DFT results

## nickel (Ni) [#225], C_{i} defect, in the lowest form on its migration path
RPBE results
local moment on the solute: 0.0 μB
change in the total moment from the defect: -3.1 μB